DFT results

r2SCAN+rVV10//rev-vdW-DF2 run on SiF₃CH₃* dissociation to CH₃* + SiF₃* on Si-terminated MoSi₂(112) (tetragonal phase) (remark: not checked against measurements) finished: reaction energy for separately adsorbed reactants and products = -0.93 eV
optB88-vdW//r2SCAN+rVV10 run on clean W(110), reaction [C4H3N]H* + HfCp(NMe2)3 → [C4H3N]Hf(C5H5)(NMe2)2* + HNMe2 (HfCp(NMe2)3 = (cyclopentadienyl)tris(dimethylamido)hafnium) at a full inhibitor layer of pyrrole (bound by pyrrole → C4H4N* + ½ H2; 4.7 per nm²), in-plane cell area 1.48 nm² (remark: not checked against measurements) finished: reaction energy from the separated reactants to the adsorbed products = -0.01 eV, net reaction energy with reactants and products at infinite separation = 0.18 eV